DFT results

Crystal  Case  Functional  Remark  Share of the named motion in the band [%]
α-cristobalite SiO2(101) with a single-silanol density of 4.9 nm⁻²  band of the Si-I stretch of I bonded to Si (mixed with the skeletal bend at SiH2 bonded to I and O; one mode per cell) at the reacting site after the step O-H* + SiH2I2 → O-SiH2I* + HI, cell area 1.6 nm²  r²SCAN+rVV10  the product may have lower forms; less sure, as it couples to atoms that were held  68